{"compound": "tetragonal LaMg9Zn2", "space_group": "I41/amd", "method": "DFT (r2SCAN)", "distance between the nearest magnesium and zinc atoms [Å]": 2.85, "distance between the nearest lanthanum and magnesium atoms [Å]": 3.64}
{"compound": "triclinic CsPuBr2Cl6", "space_group": "P-1", "method": "r2SCAN+rVV10", "shortest Br–Br distance [Å]": 2.34, "distance between the nearest plutonium and chlorine atoms [Å]": 2.48, "distance between the nearest cesium and chlorine atoms [Å]": 3.58}
{"compound": "Ca2IrPdAl4", "space_group": "Amm2", "method": "DFT (r2SCAN)", "distance between the nearest iridium and aluminum atoms [Å]": 2.52, "distance between the nearest palladium and aluminum atoms [Å]": 2.56, "distance between the nearest calcium and iridium atoms [Å]": 2.88, "distance between the nearest calcium and palladium atoms [Å]": 2.88}
{"compound": "trigonal Ba4CaMn2O9", "space_group": "P321", "method": "r2SCAN+U", "distance between the nearest manganese and oxygen atoms [Å]": 1.88, "distance between the nearest calcium and oxygen atoms [Å]": 2.32, "distance between the nearest barium and oxygen atoms [Å]": 2.65}
{"compound": "Y4IrInGe4", "space_group": "C2/m", "method": "DFT (r2SCAN)", "distance between the nearest iridium and germanium atoms [Å]": 2.47, "shortest Ge–Ge distance [Å]": 2.61, "distance between the nearest indium and germanium atoms [Å]": 2.85, "distance between the nearest yttrium and germanium atoms [Å]": 2.92}
{"compound": "YZr", "space_group": "Pbcm", "method": "DFT (r2SCAN)", "shortest Zr–Zr distance [Å]": 3.08, "distance between the nearest yttrium and zirconium atoms [Å]": 3.21}
{"compound": "TlCr2Cl6", "space_group": "P21/m", "method": "r2SCAN+U+rVV10", "distance between the nearest chromium and chlorine atoms [Å]": 2.37, "distance between the nearest thallium and chlorine atoms [Å]": 3.05}
{"compound": "cubic WMoCr4", "space_group": "F-43m", "method": "DFT (r2SCAN)", "shortest Cr–Cr distance [Å]": 2.39, "distance between the nearest molybdenum and chromium atoms [Å]": 2.81, "distance between the nearest tungsten and chromium atoms [Å]": 2.81}
{"compound": "tetragonal Nb2Se", "space_group": "P4/nmm", "method": "r2SCAN+rVV10", "distance between the nearest niobium and selenium atoms [Å]": 2.66}
{"compound": "triclinic MnRu2Rh9", "space_group": "P-1", "method": "DFT (r2SCAN)", "distance between the nearest ruthenium and rhodium atoms [Å]": 2.63, "distance between the nearest manganese and rhodium atoms [Å]": 2.66}
{"compound": "PdC10N2H10Cl2", "space_group": "P-1", "method": "r2SCAN+rVV10", "distance between the nearest hydrogen and carbon atoms [Å]": 1.08, "distance between the nearest nitrogen and carbon atoms [Å]": 1.34, "distance between the nearest nitrogen and palladium atoms [Å]": 2.02, "distance between the nearest palladium and chlorine atoms [Å]": 2.32}
{"compound": "K2PdBr4", "space_group": "P4/mmm", "method": "r2SCAN+rVV10", "distance between the nearest palladium and bromine atoms [Å]": 2.46, "distance between the nearest potassium and bromine atoms [Å]": 3.35}
{"compound": "Sr8Ga2O", "space_group": "C2/m", "method": "r2SCAN+rVV10", "distance between the nearest strontium and oxygen atoms [Å]": 2.48, "shortest Ga–Ga distance [Å]": 2.62, "distance between the nearest strontium and gallium atoms [Å]": 3.25}
{"compound": "monoclinic Na2Sr3Cl8", "space_group": "C2/m", "method": "r2SCAN+rVV10", "distance between the nearest sodium and chlorine atoms [Å]": 2.67, "distance between the nearest strontium and chlorine atoms [Å]": 2.84}
{"compound": "monoclinic Li3PaZr2Se6", "space_group": "C2/m", "method": "DFT (r2SCAN)", "distance between the nearest lithium and selenium atoms [Å]": 2.68, "distance between the nearest zirconium and selenium atoms [Å]": 2.73, "distance between the nearest protactinium and selenium atoms [Å]": 2.84}
{"compound": "CuNi2S4", "space_group": "Cmmm", "method": "DFT (r2SCAN)", "distance between the nearest copper and sulfur atoms [Å]": 2.23, "distance between the nearest nickel and sulfur atoms [Å]": 2.23}
{"compound": "monoclinic CaY2ZrAs4", "space_group": "P2/m", "method": "DFT (r2SCAN)", "distance between the nearest zirconium and arsenic atoms [Å]": 2.78, "distance between the nearest yttrium and arsenic atoms [Å]": 2.85, "distance between the nearest calcium and arsenic atoms [Å]": 2.88}
{"compound": "tetragonal Y2Ni3IrGa4", "space_group": "P-4m2", "method": "DFT (r2SCAN)", "distance between the nearest nickel and gallium atoms [Å]": 2.33, "distance between the nearest iridium and gallium atoms [Å]": 2.44, "distance between the nearest yttrium and gallium atoms [Å]": 3.09}
{"compound": "monoclinic Li2CrO3", "space_group": "C2/c", "method": "r2SCAN+U", "distance between the nearest chromium and oxygen atoms [Å]": 1.74, "distance between the nearest lithium and oxygen atoms [Å]": 1.96}
{"compound": "monoclinic Ba3SrNi", "space_group": "Cc", "method": "r2SCAN+rVV10", "distance between the nearest barium and nickel atoms [Å]": 2.98, "distance between the nearest strontium and nickel atoms [Å]": 3.00}
{"compound": "rhombohedral CaPtAl4Ge2", "space_group": "R-3m", "method": "DFT (r2SCAN)", "distance between the nearest platinum and aluminum atoms [Å]": 2.55, "distance between the nearest aluminum and germanium atoms [Å]": 2.56, "distance between the nearest calcium and germanium atoms [Å]": 3.04}
{"compound": "tetragonal Sc4Mg3Hf", "space_group": "P4/mmm", "method": "DFT (r2SCAN)", "distance between the nearest scandium and hafnium atoms [Å]": 3.15, "distance between the nearest scandium and magnesium atoms [Å]": 3.18}
{"compound": "rhombohedral K2Hf(BO3)2", "space_group": "R-3m", "method": "DFT (r2SCAN)", "distance between the nearest boron and oxygen atoms [Å]": 1.38, "distance between the nearest hafnium and oxygen atoms [Å]": 2.07, "distance between the nearest potassium and oxygen atoms [Å]": 2.80}
{"compound": "HfZn2Ga", "space_group": "P4/mmm", "method": "DFT (r2SCAN)", "distance between the nearest hafnium and gallium atoms [Å]": 2.80, "shortest Zn–Zn distance [Å]": 2.80}
{"compound": "C15H11BrN2O", "space_group": "P-1", "method": "r2SCAN+rVV10", "distance between the nearest hydrogen and nitrogen atoms [Å]": 1.04, "distance between the nearest carbon and hydrogen atoms [Å]": 1.08, "distance between the nearest carbon and oxygen atoms [Å]": 1.24, "distance between the nearest carbon and nitrogen atoms [Å]": 1.30, "shortest C–C distance [Å]": 1.38, "distance between the nearest carbon and bromine atoms [Å]": 1.90}
{"compound": "orthorhombic Ca6Au5In", "space_group": "Cmmm", "method": "DFT (r2SCAN)", "distance between the nearest calcium and gold atoms [Å]": 3.06, "distance between the nearest calcium and indium atoms [Å]": 3.20}
{"compound": "tetragonal YbPt2Si2", "space_group": "I4/mmm", "method": "DFT (r2SCAN)", "shortest Si–Si distance [Å]": 2.35, "distance between the nearest platinum and silicon atoms [Å]": 2.45, "distance between the nearest ytterbium and silicon atoms [Å]": 3.18}
{"compound": "Lu5In3", "space_group": "P63/mcm", "method": "DFT (r2SCAN)", "distance between the nearest lutetium and indium atoms [Å]": 3.08}
{"compound": "Mg2AgGa7", "space_group": "P-4m2", "method": "DFT (r2SCAN)", "shortest Ga–Ga distance [Å]": 2.42, "distance between the nearest silver and gallium atoms [Å]": 2.62, "distance between the nearest magnesium and gallium atoms [Å]": 3.03}
{"compound": "NH4LaCl4", "space_group": "I41/a", "method": "DFT (r2SCAN)", "distance between the nearest nitrogen and hydrogen atoms [Å]": 1.03, "distance between the nearest hydrogen and chlorine atoms [Å]": 2.23, "distance between the nearest lanthanum and chlorine atoms [Å]": 2.95}
{"compound": "V6AuAs", "space_group": "Pm-3", "method": "DFT (r2SCAN)", "shortest V–V distance [Å]": 2.37, "distance between the nearest vanadium and arsenic atoms [Å]": 2.69, "distance between the nearest vanadium and gold atoms [Å]": 2.71}
{"compound": "Tl2CuI2F2", "space_group": "P-1", "method": "r2SCAN+U+rVV10", "distance between the nearest copper and fluorine atoms [Å]": 1.87, "distance between the nearest thallium and fluorine atoms [Å]": 2.67, "distance between the nearest copper and iodine atoms [Å]": 2.72}